{"compound": "reaction 5 Al(C2H5)3(g) + TaF5(g) → Ta(s) + 5 Al(C2H5)2F(g) + 5/2 C2H4(g) + 5/2 C2H6(g)", "method": "rev-vdW-DF2", "remark": "this method missed its lab check, putting depositions too far uphill", "electronic reaction energy [eV]": -1.47, "reaction free energy with each gas at 1 bar (200 °C) [eV]": -4.27, "reaction free energy with each gas at 1 bar (300 °C) [eV]": -4.84, "reaction free energy with each gas at 1 bar (400 °C) [eV]": -5.38}
{"compound": "reaction MoO2(acac)2(g) + 6 SiH(CH3)3(g) → Mo(s) + 6 Si(CH3)3(OH)(g) + 5/2 CHCCCH(g) + 9/2 H2(g)", "system": "acac: acetylacetonate", "method": "RPBE//rev-vdW-DF2", "remark": "this method missed its lab check, putting depositions too far uphill", "electronic reaction energy [eV]": 6.28, "reaction free energy with each gas at 1 bar (200 °C) [eV]": 0.97, "reaction free energy with each gas at 1 bar (300 °C) [eV]": 0.02, "reaction free energy with each gas at 1 bar (400 °C) [eV]": -0.96}
{"compound": "reaction 2 RuCp2(g) + 3 SiH4(g) → Ru2Si3(s) + 2 CpH(g) + 5 C2H4(g)", "method": "RPBE//rev-vdW-DF2", "remark": "this method missed its lab check, putting depositions too far uphill", "electronic reaction energy [eV]": -3.85, "reaction free energy with each gas at 1 bar (200 °C) [eV]": -5.14, "reaction free energy with each gas at 1 bar (300 °C) [eV]": -5.55, "reaction free energy with each gas at 1 bar (400 °C) [eV]": -5.94}
{"compound": "the reaction Ir(C2H4)2Cp(g) + 20 N2O(g) → Ir(s) + 9 CO2(g) + 9/2 H2(g) + 20 N2(g) + 2 H2O(g)", "method": "optB88-vdW//rev-vdW-DF2", "remark": "this method missed its lab check, putting depositions too far uphill", "electronic reaction energy [eV]": -48.85, "reaction free energy with each gas at 1 bar (200 °C) [eV]": -60.26, "reaction free energy with each gas at 1 bar (300 °C) [eV]": -62.30, "reaction free energy with each gas at 1 bar (400 °C) [eV]": -64.38}
{"compound": "reaction Ru(C6H6)(chd)(g) + 2 SiHCl3(g) → RuSi(s) + 2 C6H6(g) + SiCl4(g) + H2(g) + 2 HCl(g)", "system": "chd: 1,3-cyclohexadiene", "method": "r2SCAN+rVV10//rev-vdW-DF2", "remark": "this method missed its lab check, putting depositions too far uphill", "electronic reaction energy [eV]": -0.64, "reaction free energy with each gas at 1 bar (200 °C) [eV]": -2.71, "reaction free energy with each gas at 1 bar (300 °C) [eV]": -3.08, "reaction free energy with each gas at 1 bar (400 °C) [eV]": -3.46}
{"compound": "reaction Ru(tmm)(CO)3(g) + 4 HCOOH(g) → Ru(s) + 11 CO(g) + 7 H2(g)", "system": "tmm: trimethylenemethane", "method": "optB88-vdW//rev-vdW-DF2", "remark": "this method missed its lab check, putting depositions too far uphill", "electronic reaction energy [eV]": 11.39, "reaction free energy with each gas at 1 bar (200 °C) [eV]": 0.83, "reaction free energy with each gas at 1 bar (300 °C) [eV]": -0.97, "reaction free energy with each gas at 1 bar (400 °C) [eV]": -2.77}
{"compound": "reaction RhCp(CO)2(g) + 5/4 O2(g) → Rh(s) + 3/4 CpH(g) + CO2(g) + 9/4 CO(g) + 1/4 H2O(g)", "method": "r2SCAN+rVV10//rev-vdW-DF2", "remark": "this method missed its lab check, putting depositions too far uphill", "electronic reaction energy [eV]": -3.35, "reaction free energy with each gas at 1 bar (200 °C) [eV]": -4.77, "reaction free energy with each gas at 1 bar (300 °C) [eV]": -5.04, "reaction free energy with each gas at 1 bar (400 °C) [eV]": -5.31}
{"compound": "the reaction Ir(Me-amd)(CO)2(g) + SiH2Cl2(g) → IrSi(s) + 1/2 CH3CHNCH3(g) + 1/2 CH3NCCH2(g) + CH2NH(g) + 2 CO(g) + 2 HCl(g)", "system": "Me-amd: N,N'-dimethylacetamidinate", "method": "r2SCAN+rVV10//rev-vdW-DF2", "remark": "this method missed its lab check, putting depositions too far uphill", "electronic reaction energy [eV]": 3.33, "reaction free energy with each gas at 1 bar (200 °C) [eV]": 0.36, "reaction free energy with each gas at 1 bar (300 °C) [eV]": -0.19, "reaction free energy with each gas at 1 bar (400 °C) [eV]": -0.74}
{"compound": "the reaction Mo(C6H6)2(g) + 4 SiH3Cl(g) → MoSi2(s) + 2 C6H6(g) + 2 SiCl2(g) + 6 H2(g)", "method": "optB88-vdW//rev-vdW-DF2", "remark": "this method missed its lab check, putting depositions too far uphill", "electronic reaction energy [eV]": -0.33, "reaction free energy with each gas at 1 bar (200 °C) [eV]": -3.49, "reaction free energy with each gas at 1 bar (300 °C) [eV]": -4.09, "reaction free energy with each gas at 1 bar (400 °C) [eV]": -4.70}
{"compound": "reaction TiCpCl3(g) + 5/2 [AlCl3]2(g) + 15/2 H2(g) → Al3Ti(s) + AlCp(g) + AlCl3(g) + 15 HCl(g)", "method": "RPBE//rev-vdW-DF2", "remark": "this method missed its lab check, putting depositions too far uphill", "electronic reaction energy [eV]": 17.42, "reaction free energy with each gas at 1 bar (200 °C) [eV]": 12.99, "reaction free energy with each gas at 1 bar (300 °C) [eV]": 12.10, "reaction free energy with each gas at 1 bar (400 °C) [eV]": 11.23}
{"compound": "reaction 23/2 NiAl(s) + Ni(iPr-dad)2(g) → 5/2 Ni5Al3(s) + 4 AlN(s) + 8 C(s) + 8 CH4(g)", "system": "iPr-dad: 1,4-diisopropyl-1,4-diazabutadiene", "method": "rev-vdW-DF2", "remark": "this method missed its lab check, putting depositions too far uphill", "electronic reaction energy [eV]": -13.18, "reaction free energy with each gas at 1 bar (200 °C) [eV]": -17.74, "reaction free energy with each gas at 1 bar (300 °C) [eV]": -18.55, "reaction free energy with each gas at 1 bar (400 °C) [eV]": -19.34}
{"compound": "reaction Ir(EtCp)(cod)(g) + Al(CH3)3(g) → IrAl(s) + 18/7 cyclo[C(CCH2)CHCHCHCH](g) + 51/7 H2(g)", "system": "cod: 1,5-cyclooctadiene", "method": "rev-vdW-DF2", "remark": "this method missed its lab check, putting depositions too far uphill", "electronic reaction energy [eV]": 6.93, "reaction free energy with each gas at 1 bar (200 °C) [eV]": 0.42, "reaction free energy with each gas at 1 bar (300 °C) [eV]": -0.61, "reaction free energy with each gas at 1 bar (400 °C) [eV]": -1.67}
{"compound": "the reaction 3 RhCp(CO)2(g) + 8 SiH3Cl(g) → Rh3Si4(s) + 3 CpH(g) + 4 SiCl2(g) + 6 CO(g) + 21/2 H2(g)", "method": "RPBE//rev-vdW-DF2", "remark": "this method missed its lab check, putting depositions too far uphill", "electronic reaction energy [eV]": 4.35, "reaction free energy with each gas at 1 bar (200 °C) [eV]": -3.79, "reaction free energy with each gas at 1 bar (300 °C) [eV]": -5.33, "reaction free energy with each gas at 1 bar (400 °C) [eV]": -6.88}
{"compound": "reaction 1/2 Co2(CO)8(g) + 2/3 Si3H8(g) → CoSi2(s) + 4 CO(g) + 8/3 H2(g)", "method": "optB88-vdW//rev-vdW-DF2", "remark": "this method missed its lab check, putting depositions too far uphill", "electronic reaction energy [eV]": 1.53, "reaction free energy with each gas at 1 bar (200 °C) [eV]": -2.07, "reaction free energy with each gas at 1 bar (300 °C) [eV]": -2.75, "reaction free energy with each gas at 1 bar (400 °C) [eV]": -3.42}
{"compound": "reaction Ni(tmeda)Cl2(g) + 5/2 AlH(CH3)2(g) → NiAl(s) + 5/6 Al(CH3)3(g) + 2/3 AlCl3(g) + tmeda(g) + 5/2 CH4(g)", "system": "tmeda: tetramethylethylenediamine", "method": "optB88-vdW//rev-vdW-DF2", "remark": "this method missed its lab check, putting depositions too far uphill", "electronic reaction energy [eV]": -5.18, "reaction free energy with each gas at 1 bar (200 °C) [eV]": -5.67, "reaction free energy with each gas at 1 bar (300 °C) [eV]": -5.81, "reaction free energy with each gas at 1 bar (400 °C) [eV]": -5.93}
{"compound": "reaction PtSi(s) + Pt(MeCp)(CH3)3(g) → Pt2Si(s) + 5 C(s) + 4 CH4(g)", "method": "optB88-vdW//rev-vdW-DF2", "remark": "this method missed its lab check, putting depositions too far uphill", "electronic reaction energy [eV]": -5.68, "reaction free energy with each gas at 1 bar (200 °C) [eV]": -7.32, "reaction free energy with each gas at 1 bar (300 °C) [eV]": -7.62, "reaction free energy with each gas at 1 bar (400 °C) [eV]": -7.92}